First-principles data

formula	space group	system	method	E(ε) − E(0) [meV/atom]	average in-plane stress (tensile positive) [GPa]
wurtzite ZnO	P63mc, No. 186	-2.4% biaxial strain in the (0001) plane	SevenNet-l3i5+D3(BJ) (machine-learned potential)	9.154	-5.103
rhombohedral InGa2AlSe6	R3, No. 146	-1.6% biaxial strain in the (0001) plane	PBEsol	5.497	-2.531